{"formula": "La2BiO2", "sg": "I4/mmm, no. 139", "case": "nitrogen dopant on an oxygen site, site fraction 1/10", "xc": "AM05", "remark": "doubtful: it includes the strain energy of another functional's geometry", "substitution energy [eV]": 3.87}
{"formula": "CaPtPdIn", "sg": "F-43m, no. 216", "case": "(110) surface plane, 9.4 Å thick film", "xc": "PBEsol", "density of states within about 0.2 eV of the Fermi level [states/eV per atom]": 0.346}
{"formula": "Al2Ga3N3As2", "sg": "C2, no. 5", "xc": "r²SCAN", "remark": "doubtful", "hole mass (harmonic mean over directions) [m_e]": 1.644}
{"formula": "La2Zr2O5Te2", "sg": "I4/mmm", "case": "neutral La-on-Zr antisite, 33-atom cell, from the pure elements", "xc": "MS-B86bl", "remark": "doubtful: it includes the strain energy of another functional's geometry", "defect formation energy [eV]": 0.45}